Within HSE06 hybrid DFT, the (11-20) surface of Cd3SSeTe (P3m1) (6.5 Å film) is found to have an electron affinity of 3.64 eV.

Within PBE+D3(BJ), a GeSiN2O(010) slab (#9) (t_film = 11.2 Å) is found to have an electron affinity of 4.18 eV.

An Al_{Sb}^{0} center in AlInAsSb (#160) (28 atoms per supercell, pure elements as reference) was studied in DFT-LDA (remark: doubtful: it includes the strain energy of another functional's geometry), where its defect formation energy equals 2.50 eV.

BiPb2SbS6 (#12) was studied in DFT (PBE), where its computed band gap equals 0.00 eV.